DFT results

DFT (r2SCAN) gives PuTl₂O₂F₄ (C2/m) an energy above hull of 29 meV/atom, a cohesive energy of 4.41 eV/atom, a density of 7.95 g/cm³ and a formation energy with spin-orbit coupling of -2.559 eV/atom.

DFT (r2SCAN) predicts that TiLaO₃Br (C2/m) has an electron mass (along b) of 3.8 m_e and an electron mass (at 2° from a) of 24 m_e.

DFT (r2SCAN) gives MgGeTeO₆ (P3̄1c) a gap slope with pressure of 38.4 meV/GPa, a computed gap slope with log volume of -4.91 eV, a computed least direct gap slope with log volume of -4.80 eV and a hydrostatic bulk modulus of 128 GPa.

r²SCAN shifted to the HSE06 gap predicts that SnSrF₆ (R3̄) has an onset of direct absorption at 1 per μm of 8.63 eV, a computed onset above band gap of 0.51 eV, an onset of direct absorption at 10 per μm of 8.88 eV, a direct absorption at 589 nm of 0.00 per μm and an efficiency of an ideal solar cell 0.5 μm thick by direct absorption of 0.0 %.

DFT (r2SCAN) predicts that ZnV₃ (Cmmm) (remark: With all its spins parallel, the crystal lies 0.51 meV per spin above this order in r2SCAN, which is far less than in the model. So its spins don't follow the model, and none of these values can be relied on) has a Curie Weiss temperature of -245 K.

r²SCAN+rVV10 gives C₈H₈Br₂O₆ (P2₁/c) a hole mass (along b) of 3.6 m_e and a hole mass (along c) of 6.8 m_e.

DFT (r2SCAN) predicts that Sn-119 Mossbauer data on SnLaGe (Cmcm) has an isomer shift against CaSnO3 or SnO2 (Sn) of 2.20 mm/s, a quadrupole splitting (Sn) of 1.96 mm/s, a field gradient Vzz (Sn) of -23.3 ×10²¹ V/m² and a field gradient's asymmetry (Sn) of 0.32.

r²SCAN+rVV10 gives Bi₃Pd₂Sr₂ (Cmcm) a width of hyperbolic range of 0.00 eV and a mean interband ε2 from 800 to 2500 nm of 34.